Relaxed structures from a DFT study of interstitial O near the interface of SiO2 on the polar faces of 4H-SiC (model 3)

They can include metastable forms and reference structures, such as a clean host or a free molecule. Learned potentials proposed many of the starting structures, and made any amorphous part.

A periodic cell (C91H8O63Si119, charge -1, net moment 1 μB), relaxed in HSE06:
281
Lattice="11.0972 0 0 -0.4268 11.089 0 -0.2774 0.1456 26.3739" pbc="T T T"
C 4.109 4.477 0.605
C 3.265 7.467 0.588
C 0.026 0.035 0.745
C 8.024 0.769 0.671
C 5.018 1.507 0.695
C 1.944 2.163 0.743
C 10.119 2.995 0.732
C 7.124 3.747 0.677
C 1.144 5.202 0.748
C 5.501 9.627 0.678
C 9.287 5.949 0.793
C 6.303 6.691 0.761
C 0.324 8.153 0.791
C 8.504 8.963 0.812
C 2.4 10.392 0.826
Si 3.7 2.73 1.235
Si 9.762 1.246 1.282
Si 6.727 2.007 1.309
Si 0.716 3.479 1.344
Si 8.839 4.225 1.328
Si 5.837 4.963 1.308
Si 2.855 5.722 1.272
Si 5.004 7.923 1.306
Si 4.175 10.866 1.279
Si -0.114 6.438 1.375
Si 8.02 7.187 1.351
Si 2.018 8.641 1.377
Si 10.221 9.427 1.41
Si 7.168 10.163 1.371
Si 1.614 0.524 1.621
C 9.72 1.256 3.198
C 6.719 1.996 3.188
C 3.706 2.737 3.153
C 0.737 3.479 3.23
C 8.844 4.216 3.215
C 5.847 4.956 3.192
C 2.876 5.712 3.177
C 8.008 7.197 3.228
C 5.001 7.923 3.194
C 7.16 10.141 3.235
C 4.157 10.865 3.183
C -0.106 6.44 3.251
C 2.03 8.645 3.256
C 10.169 9.406 3.278
C 1.6 0.52 3.406
Si 6.289 0.27 3.84
Si 8.429 2.488 3.837
Si 5.422 3.221 3.805
Si 2.45 3.981 3.828
Si 7.567 5.457 3.837
Si 4.576 6.199 3.833
Si 3.332 1.021 3.878
Si 0.302 1.773 3.909
Si 10.555 4.718 3.864
Si 1.602 6.925 3.876
Si 9.718 7.679 3.883
Si 6.716 8.412 3.853
Si 3.733 9.149 3.861
Si 0.758 9.863 3.949
Si 8.873 10.631 3.874
C 6.287 0.258 5.72
C 8.426 2.49 5.73
C 5.423 3.199 5.69
C 2.455 3.981 5.725
C 7.565 5.457 5.726
C 4.585 6.201 5.724
C 6.719 8.41 5.737
C 3.732 9.153 5.744
C 3.312 1.01 5.753
C 0.313 1.769 5.782
C 10.562 4.722 5.751
C 1.604 6.93 5.762
C 9.715 7.68 5.762
C 0.754 9.874 5.815
C 8.869 10.628 5.757
Si 6.714 1.974 6.336
Si 5.848 4.93 6.289
Si 1.599 0.525 6.404
Si 9.705 1.264 6.385
Si 3.717 2.731 6.355
Si 0.749 3.498 6.383
Si 8.851 4.229 6.356
Si 2.887 5.706 6.376
Si -0.108 6.449 6.395
Si 8.004 7.183 6.377
Si 5.012 7.926 6.382
Si 2.041 8.647 6.418
Si 10.136 9.395 6.42
Si 7.156 10.134 6.37
Si 4.16 10.868 6.381
C 5.76 4.613 8.113
C 6.717 1.91 8.21
C 3.654 2.673 8.225
C 8.853 4.229 8.231
C 8.072 7.226 8.232
C 4.982 8.01 8.242
C 7.172 10.138 8.239
C 1.582 0.519 8.293
C 9.72 1.27 8.256
C 0.752 3.504 8.268
C 2.897 5.701 8.26
C -0.093 6.46 8.282
C 2.033 8.651 8.304
C 10.148 9.416 8.306
C 4.145 10.885 8.258
Si 8.018 0.743 8.845
Si 7.168 3.603 8.794
Si 4.98 1.507 8.859
Si 1.997 2.235 8.911
Si 10.14 2.997 8.867
Si 4.063 4.355 8.85
Si 1.183 5.234 8.907
Si 9.282 5.976 8.879
Si 3.334 7.429 8.921
Si 0.327 8.189 8.946
Si 8.438 8.924 8.931
Si 5.459 9.685 8.892
Si 2.451 10.383 8.912
Si 10.557 11.131 8.929
O 5.929 5.639 9.052
Si 6.431 7.196 9.082
C 8.005 0.785 10.721
C 4.985 1.553 10.743
C 10.147 3.007 10.743
C 7.157 3.764 10.652
C 4.139 4.488 10.742
C -0.108 0.084 10.841
C 2.04 2.296 10.818
C 1.178 5.254 10.805
C 9.312 6.008 10.771
C 3.321 7.448 10.84
C 5.435 9.704 10.782
C 2.454 10.417 10.81
C 6.374 6.898 10.929
C 0.344 8.221 10.869
C 8.491 8.947 10.851
Si 5.887 5.082 11.18
Si 6.717 2.041 11.258
Si 8.869 4.264 11.282
Si 1.608 0.574 11.434
Si 9.664 1.308 11.415
Si 0.737 3.528 11.397
Si 7.161 10.159 11.383
Si 4.164 10.924 11.394
Si 3.761 2.799 11.453
Si 2.884 5.711 11.451
Si -0.085 6.491 11.456
Si 8.071 7.225 11.511
Si 5.02 7.998 11.461
Si 2.058 8.707 11.489
Si 10.168 9.464 11.521
C 5.857 5.019 13.047
C 6.712 2.017 13.068
C 8.904 4.278 13.106
C 1.609 0.616 13.319
C 9.607 1.327 13.346
C 0.706 3.541 13.28
C 5.011 7.926 13.321
C 7.142 10.133 13.263
C 4.184 10.913 13.284
C 3.793 2.809 13.432
C 2.871 5.696 13.419
C -0.054 6.51 13.381
C 8.06 7.141 13.426
C 2.082 8.749 13.432
C 10.165 9.49 13.489
Si 6.324 0.36 13.761
Si 0.237 1.82 13.827
Si 8.273 2.684 13.832
Si 5.648 3.343 13.832
Si 7.527 5.291 13.841
Si 4.644 6.156 13.837
Si 3.361 1.059 13.912
Si 10.508 4.784 13.866
Si 6.744 8.38 13.859
Si 2.389 3.94 14.018
Si 1.66 7.016 14.02
Si 9.745 7.713 14.046
Si 3.845 9.198 13.992
Si 8.78 10.687 13.992
Si 0.811 10.022 14.065
C 7.146 3.764 15.061
O 6.452 0.581 15.379
O 0.095 1.889 15.442
O 3.418 0.89 15.54
O 10.202 4.852 15.503
O 4.866 5.936 15.456
H 9.791 7.697 15.529
O 6.704 8.299 15.486
O 4.212 9.194 15.63
O 8.459 10.701 15.632
O 2.048 3.663 15.656
O 1.787 7.212 15.663
O 1.022 10.276 15.713
H 7.135 3.766 16.145
Si 7.108 11.12 16.439
Si 1.016 2.677 16.498
Si 5.541 8.777 16.497
Si 2.397 0.206 16.585
Si 4.715 6.058 17.045
Si 10.515 4.908 17.08
Si 1.871 6.772 17.212
O 1.701 1.483 17.33
O 6.294 9.981 17.285
O 7.908 1.217 17.456
O 0.008 3.459 17.495
O 0.588 5.899 17.487
O 3.183 5.889 17.476
O 5.211 7.543 17.491
O 5.508 4.872 17.786
O 2.713 10.569 17.812
O 9.333 5.509 18.02
O 1.835 7.859 18.413
Si 7.604 1.674 18.948
O 7.041 3.186 19.004
Si 5.73 4.112 19.187
Si 9.631 6.282 19.437
O 10.521 7.654 19.432
Si 2.583 10.546 19.419
O 4.476 3.183 19.622
O 6.529 0.696 19.678
Si 0.925 8.223 19.712
O 8.997 1.596 19.772
O 1.167 9.834 19.836
O 3.836 9.63 19.91
O 8.181 6.701 19.996
O 3.068 0.948 20.067
O 5.993 5.229 20.322
O 10.404 5.184 20.361
O 5.884 7.879 20.509
Si 3.853 2.192 20.752
Si 6.78 6.563 20.773
Si 4.78 8.945 21.028
O 1.375 7.629 21.163
Si 6.282 0.613 21.286
Si 9.061 1.671 21.377
O 5.032 1.555 21.663
O 2.93 3.063 21.742
O 5.585 10.172 21.733
O 9.455 3.158 21.811
Si 10.361 4.486 21.814
O 10.111 0.622 21.999
O 7.605 1.245 21.968
O 3.82 8.142 22.036
O 2.807 5.707 22.089
O 7.117 6.378 22.348
Si 2.481 7.283 22.295
O 0.707 4.157 22.425
Si 2.306 4.263 22.617
O 9.631 5.521 22.791
O 8.755 9.608 23.268
Si 8.242 5.976 23.426
Si 9.494 11.038 23.449
O 2.029 7.593 23.854
O -0.135 11.028 24.116
O 2.704 4.185 24.197
O 8.656 7.254 24.3
Si 8.06 8.719 24.429
O 9.008 0.805 24.457
O 7.733 4.897 24.483
O 6.454 8.613 24.522
O 5.263 4.103 24.616
O 7.138 2.414 24.669
O 3.966 9.089 24.691
O 5.948 11.09 24.675
O 4.073 6.386 24.762
Si 3.908 4.806 25.116
Si 3.17 7.714 25.059
Si 7.581 0.975 25.199
Si 6.743 3.858 25.203
Si 5.385 9.658 25.204
Si 0.811 0.381 25.572
O 1.351 1.951 25.716
O 8.539 9.4 25.801
O 1.731 10.538 25.792
H 4.748 1.637 25.971
H 9.877 3.163 26.01
H 0.813 5.34 26.025
H 6.044 6.836 26.041
H 9.044 6.111 26.079
H 0.046 8.308 26.068

A periodic cell (C91H8O63Si119, charge -2), relaxed in HSE06:
281
Lattice="11.0972 0 0 -0.4268 11.089 0 -0.2774 0.1456 26.3739" pbc="T T T"
C 4.114 4.5 0.601
C 3.27 7.487 0.591
C 0.022 0.053 0.73
C 8.027 0.791 0.662
C 5.021 1.529 0.691
C 1.948 2.184 0.737
C 10.124 3.015 0.736
C 7.13 3.769 0.671
C 6.311 6.723 0.744
C 5.504 9.648 0.67
C 1.15 5.221 0.754
C 9.295 5.967 0.794
C 0.332 8.171 0.798
C 8.515 8.98 0.799
C 2.402 10.412 0.819
Si 3.704 2.752 1.242
Si 9.763 1.266 1.286
Si 6.728 2.029 1.315
Si 8.844 4.243 1.337
Si 5.847 4.998 1.295
Si 2.86 5.74 1.282
Si 5.011 7.947 1.311
Si 4.177 10.889 1.285
Si 0.722 3.496 1.354
Si -0.108 6.456 1.385
Si 8.028 7.207 1.351
Si 2.026 8.663 1.387
Si 10.226 9.446 1.414
Si 7.18 10.178 1.356
Si 1.609 0.544 1.608
C 3.713 2.764 3.148
C 9.718 1.274 3.198
C 6.722 2.023 3.182
C 0.743 3.496 3.235
C 8.848 4.235 3.219
C 5.858 5.001 3.159
C 2.883 5.731 3.181
C 8.016 7.216 3.227
C 5.006 7.949 3.197
C 7.175 10.15 3.205
C 4.161 10.89 3.18
C -0.099 6.457 3.259
C 2.04 8.668 3.263
C 10.173 9.422 3.28
C 1.584 0.536 3.378
Si 6.312 0.284 3.828
Si 5.436 3.279 3.799
Si 7.571 5.475 3.84
Si 4.584 6.222 3.836
Si 6.723 8.433 3.85
Si 3.315 1.044 3.867
Si 0.3 1.789 3.912
Si 8.423 2.506 3.86
Si 2.46 3.996 3.854
Si 10.561 4.731 3.874
Si 1.612 6.945 3.883
Si 9.723 7.694 3.886
Si 3.743 9.182 3.885
Si 0.763 9.887 3.948
Si 8.874 10.649 3.874
C 5.462 3.354 5.634
C 6.373 0.224 5.66
C 3.219 1.016 5.692
C 8.417 2.506 5.743
C 2.471 3.992 5.742
C 7.587 5.482 5.732
C 4.585 6.238 5.728
C 6.73 8.412 5.74
C 0.298 1.787 5.786
C 10.57 4.737 5.76
C 1.614 6.954 5.768
C 9.721 7.692 5.771
C 3.744 9.197 5.766
C 0.751 9.889 5.817
C 8.883 10.638 5.763
Si 5.866 4.999 6.334
Si 1.589 0.549 6.392
Si 9.692 1.29 6.383
Si 6.632 1.996 6.394
Si 3.808 2.703 6.409
Si 0.77 3.51 6.384
Si 8.854 4.227 6.356
Si 2.891 5.708 6.373
Si -0.091 6.461 6.388
Si 8.011 7.193 6.367
Si 5.006 7.957 6.37
Si 2.057 8.68 6.409
Si 10.147 9.41 6.412
Si 7.168 10.136 6.356
Si 4.191 10.996 6.423
O 5.031 1.544 7.024
C 8.88 4.265 8.243
C 5.864 4.976 8.238
C 1.613 0.553 8.303
C 9.739 1.27 8.264
C 6.849 2.048 8.33
C 3.651 2.847 8.34
C 0.742 3.517 8.28
C 2.879 5.745 8.271
C -0.089 6.477 8.281
C 8.017 7.201 8.254
C 5.019 7.917 8.265
C 2.022 8.67 8.303
C 10.146 9.416 8.306
C 7.16 10.139 8.261
C 4.139 10.788 8.354
Si 5.009 1.539 8.783
Si -0.092 0.058 8.924
Si 8.04 0.783 8.882
Si 2.021 2.297 8.936
Si 10.139 3.004 8.869
Si 7.179 3.76 8.854
Si 4.137 4.507 8.903
Si 1.182 5.238 8.906
Si 9.306 5.981 8.874
Si 6.308 6.698 8.859
Si 3.305 7.448 8.916
Si 0.33 8.192 8.939
Si 8.441 8.917 8.913
Si 5.444 9.636 8.9
Si 2.455 10.385 8.934
C 7.164 3.771 10.722
C 6.32 6.716 10.748
C -0.113 0.064 10.846
C 8.013 0.756 10.757
C 4.992 1.537 10.751
C 10.144 2.992 10.759
C 4.148 4.506 10.803
C 1.177 5.242 10.816
C 9.322 5.984 10.767
C 3.299 7.44 10.838
C 8.46 8.901 10.837
C 5.455 9.643 10.791
C 2.443 10.405 10.835
C 2.031 2.286 10.851
C 0.338 8.209 10.869
Si 6.713 2.018 11.258
Si 8.88 4.249 11.308
Si 5.876 4.992 11.31
Si 1.603 0.56 11.445
Si 9.668 1.29 11.426
Si 3.767 2.774 11.448
Si 0.736 3.515 11.41
Si 8.025 7.157 11.426
Si 5.027 7.921 11.387
Si 7.16 10.133 11.39
Si 4.175 10.904 11.372
Si 2.873 5.708 11.472
Si -0.084 6.479 11.455
Si 2.05 8.7 11.493
Si 10.151 9.438 11.506
C 6.721 2.001 13.083
C 8.914 4.262 13.136
C 5.858 4.996 13.13
C 1.606 0.596 13.335
C 0.71 3.527 13.299
C 5.03 7.883 13.269
C 7.146 10.109 13.271
C 4.193 10.886 13.276
C 9.615 1.307 13.36
C 2.863 5.685 13.443
C -0.06 6.495 13.382
C 8.031 7.109 13.36
C 2.083 8.726 13.441
C 3.798 2.789 13.455
C 10.158 9.466 13.478
Si 6.326 0.339 13.758
Si 0.24 1.803 13.84
Si 8.283 2.659 13.846
Si 6.745 8.352 13.834
Si 3.366 1.031 13.91
Si 5.651 3.303 13.874
Si 10.519 4.769 13.882
Si 7.539 5.267 13.874
Si 4.632 6.144 13.856
Si 2.394 3.919 14.033
Si 1.649 7.001 14.034
Si 9.716 7.689 14.004
Si 3.861 9.168 13.956
Si 8.782 10.666 13.991
Si 0.808 10 14.065
C 7.167 3.731 15.097
O 6.45 0.554 15.382
O 3.422 0.85 15.542
O 0.091 1.877 15.457
O 10.231 4.852 15.525
O 4.84 5.948 15.477
H 9.699 7.657 15.488
O 6.716 8.245 15.465
O 4.235 9.137 15.598
O 8.467 10.68 15.635
O 2.051 3.649 15.678
O 1.753 7.19 15.684
O 1.008 10.251 15.721
H 7.17 3.719 16.181
Si 7.112 11.097 16.433
Si 1.017 2.659 16.51
Si 5.561 8.74 16.477
Si 2.392 0.18 16.582
Si 10.528 4.892 17.102
Si 4.711 6.056 17.063
Si 1.862 6.765 17.233
O 1.704 1.46 17.334
O 6.31 9.945 17.268
O 7.903 1.192 17.457
O 0.009 3.437 17.514
O 0.6 5.871 17.544
O 3.183 5.9 17.511
O 5.231 7.532 17.504
O 5.5 4.858 17.788
O 2.711 10.548 17.813
O 9.335 5.501 18.026
O 1.821 7.866 18.422
Si 7.599 1.658 18.944
O 7.037 3.171 18.998
Si 5.729 4.1 19.188
Si 9.632 6.279 19.44
O 10.511 7.659 19.439
Si 2.578 10.541 19.419
O 4.475 3.173 19.625
O 6.522 0.684 19.677
Si 0.915 8.228 19.723
O 8.992 1.587 19.767
O 1.159 9.839 19.843
O 3.83 9.628 19.916
O 8.178 6.696 19.991
O 3.062 0.946 20.064
O 5.995 5.219 20.319
O 10.412 5.187 20.363
O 5.879 7.87 20.504
Si 3.848 2.186 20.756
Si 6.778 6.556 20.771
Si 4.778 8.938 21.029
O 1.366 7.638 21.173
Si 6.278 0.605 21.287
Si 9.056 1.672 21.372
O 5.024 1.542 21.664
O 2.929 3.064 21.742
O 5.588 10.162 21.73
O 9.444 3.165 21.796
Si 10.361 4.485 21.814
O 10.111 0.631 21.992
O 7.599 1.248 21.959
O 3.817 8.133 22.032
O 2.787 5.709 22.086
O 7.116 6.372 22.342
Si 2.473 7.286 22.306
O 0.704 4.143 22.426
Si 2.303 4.262 22.624
O 9.633 5.526 22.784
O 8.761 9.621 23.255
Si 8.244 5.981 23.423
Si 9.496 11.052 23.449
O 2.025 7.609 23.858
O -0.131 11.05 24.106
O 2.711 4.19 24.196
O 8.658 7.268 24.276
O 9 0.821 24.441
Si 8.065 8.734 24.42
O 7.742 4.904 24.477
O 6.46 8.636 24.509
O 5.269 4.129 24.609
O 7.133 2.431 24.655
O 4.063 6.401 24.749
O 3.972 9.1 24.679
O 5.948 11.106 24.664
Si 3.912 4.822 25.122
Si 3.172 7.732 25.068
Si 7.578 0.995 25.197
Si 6.745 3.872 25.206
Si 5.386 9.676 25.203
Si 0.812 0.399 25.569
O 1.353 1.97 25.706
O 8.564 9.401 25.786
O 1.732 10.552 25.782
H 4.748 1.657 25.968
H 9.882 3.185 26.013
H 0.817 5.36 26.031
H 6.055 6.887 26.025
H 9.057 6.125 26.081
H 0.055 8.325 26.076
